otherwise H-covered Si(110), band of the bend of H bonded to two Si (one mode per cell) at the reacting site after the step SiH2CH3* → SiH* + CH4(g) (at two bonded surface atoms (Si-SiH2CH3 and Si-H)), 1.3 nm² cell by rev-vdW-DF2 (remark: not checked against measurements; the product may have lower forms) → infrared intensity (per cell, field normal to the surface) 1.8 km/mol
(101)-oriented alpha-cristobalite SiO$_2$ with 4.9 Q3 Si-OH surface sites per nm², band of the Si-O stretch of OH bonded to Si (mixed with the motion of the slab's own bonds; the lower in wavenumber of 2 such; one mode per cell) at the reacting site after the step O-H* + SiPh(OMe)3 → O-SiPh(OMe)2* + MeOH, in-plane cell area of 1.6 nm² by PBEsol (remark: not checked against measurements; the product may have lower forms) → infrared intensity (per cell, field normal to the surface) 110 km/mol